r2SCAN+rVV10 gives BaSiSe3 [P21/c] an avg. Bader vol. (Ba) of 29.0 Å³, an avg. Bader vol. (Si) of 8.4 Å³ and an avg. Bader vol. (Se) of 40.6 Å³.
r2SCAN gives AlCrRhO6 [P42nm] an avg. Bader vol. (Al) of 3.2 Å³, an avg. Bader vol. (Cr) of 6.5 Å³, an avg. Bader vol. (Rh) of 10.3 Å³ and an avg. Bader vol. (O) of 11.0 Å³.
r2SCAN+rVV10 gives Rb3NiO2 [P42/mnm] an avg. Bader vol. (Rb) of 26.4 Å³, an avg. Bader vol. (Ni) of 25.7 Å³ and an avg. Bader vol. (O) of 17.6 Å³.
r2SCAN gives BaMgIn11 [No. 12] an avg. Bader vol. (Ba) of 30.7 Å³, an avg. Bader vol. (Mg) of 7.8 Å³ and an avg. Bader vol. (In) of 29.1 Å³.